First-principles data

CaBi2O6 in P-31m by strained cells' levels (r2SCAN, without spin-orbit coupling) => deformation potential constant E1 for electrons 4.2 eV
LiCu2Sn in P63/mmc, (10-10) surface by DFT-r2SCAN => workfunction 3.28 eV
Ba3N8Si2Ta2 in Pca21 by DFT-r2SCAN => magnetization M 0.00 μ_B/atom
tribarium tungstate in P-1 by r2SCAN+U => E_f -2.92 eV atom⁻¹
Au7Pd5 in Imm2 by DFT-r2SCAN => E_f -0.11 eV atom⁻¹
BaLaGaTiO6 in F-43m by r2SCANh => electronic part of the relative permittivity (εel) 4.84, frequency of the softest optical mode at the Brillouin-zone center -141 cm^-1, highest zone-centre phonon wavenumber with the longitudinal-optical (LO) correction 794 cm^-1
SnSb5Te4 in I4/mmm by r2SCAN+rVV10 => spin polarization of the current (negative for minority spin) 0.00 %, vF (rms) 10.54 10⁵ m/s, lowest plasma frequency ωp along any direction 6.25 eV, ρ0λ 11.3 10⁻¹⁶ Ω m², (ρλ)_min (best transport axis) 11.0 10⁻¹⁶ Ω m², resistivity–mean free path product along the least favorable axis 12.2 10⁻¹⁶ Ω m²
Sb3Th5 in P4/mmm by DFT-r2SCAN => average volume per atom 31.4 Å³ per atom
O6PoTi2 in P-1 by DFT-HSE06 => electronic part of the relative permittivity (εel) 5.53, frequency of the softest optical mode at the Brillouin-zone center 75 cm^-1, highest zone-centre phonon wavenumber with the longitudinal-optical (LO) correction 842 cm^-1
Cu2HgSe4Si in Pmn21 by DFT-HSE06 => HSE06 Fermi surface complexity factor for electrons 0.9, effective mass m* of electrons along the axis of smallest mass from the HSE06 hybrid functional 0.12 m_0, largest principal electron effective mass (HSE06) 0.15 m_0, smallest HSE06-calculated vertical energy difference between the electron band and the next band near the CB edge 0.63 eV, assured electron complexity factor (HSE06) 0.9, assured electron DOS mass mde calculated with the HSE06 hybrid functional 0.12 m_0
Ti4BN2 in Cmcm by DFT-r2SCAN => bulk elastic modulus 232 GPa
RbCuTeS3 in P213 by r2SCAN+rVV10 => bulk elastic modulus 14 GPa
Ca2La2TeSe3 in R-3m by r2SCAN+rVV10 => shear modulus μ 33 GPa, Young's modulus (Y) 84 GPa
GaInMgSe2Te2 in R3m, wavelength: 430, thickness: 400, diameter: 20, bias: 0.8, gap: G0W0, bands: semilocal by a photodiode's simulation (drift-diffusion, with G0W0's gap and AMSET on r2SCAN's bands) => photodiode 3 dB bandwidth 32.77 GHz, QE at 430 nm 94 %, bandwidth-efficiency product 30.83 GHz, saturation current density J_sat 6504.1 A/cm²
Nb2MoAl in P42/mmc, spin-orbit: if heavy by DFT-r2SCAN => logarithmic average phonon frequency ω_log in r2SCAN, including any spin-orbit correction 13.4 meV, intrinsic London penetration depth from r²SCAN, with any correction for spin-orbit coupling 91 nm, coherence length ξ of the defect-free superconductor from r2SCAN, with any correction for spin-orbit interaction 8 nm, r2SCAN pairing gap variation over the Fermi surface, with spin-orbit correction if any 66 %, electron–phonon coupling constant times mean square phonon energy (r2SCAN, including any spin–orbit correction) 423 meV², thermodynamic critical field Hc at 0 K 304 mT
PdSe6Ta2 in C2/m by r2SCAN+rVV10 => shear modulus μ 21 GPa, Young's modulus (Y) 55 GPa
Mg6SiO8 in Fm-3m, temperature: 300 by Boltzmann equation in r2SCAN => isotropic average of the lattice thermal conductivity tensor at 300 K (Boltzmann transport, r2SCAN meta-GGA) 16.97 W/m-K, minimum over directions of the r2SCAN lattice thermal conductivity (LTC) at 300 K 17.0 W/m-K, κL,max/κL,min at 300 K (r2SCAN, BTE) 1.00, mean relative phonon linewidth at 300 K (BTE, r2SCAN) 1.04 %, ratio of coherence conductivity κc to total lattice thermal conductivity κL at 300 K (BTE with the r2SCAN functional) 4.37 %
delta-WN in P-6m2 by DFT-r2SCAN => magnetization M 0.00 μ_B/atom
Al3La3LiSe14Y3 in P1 by r2SCAN+rVV10 => magnetization M 0.00 μ_B/atom
L12 triiron aluminide by DFT-PBEsol => smallest principal value of the phonon-limited resistivity tensor at 300 K 19.47 μΩ-cm, average phonon-limited current spin polarization 47 %, magnitude of the average transport spin polarization (electron–phonon scattering only) 47 %, highest spin polarisation of the phonon-limited conductivity along any direction 47 %
ordered Cd0.5Zn0.5Sb0.5As0.5 in P212121 by DFT-HSE06 => computed smallest direct gap 0.77 eV
ordered Cd0.5Zn1.5Ni2PdPtO8 in C2 by r2SCAN+U => magnetization M 0.00 μ_B/atom
CaIrSi in Pnma by DFT-r2SCAN => magnetization M 0.00 μ_B/atom
B6MgScTi in P6/mmm by anisotropic Eliashberg theory in r2SCAN => anisotropic Eliashberg Tc (r2SCAN) 43.5 K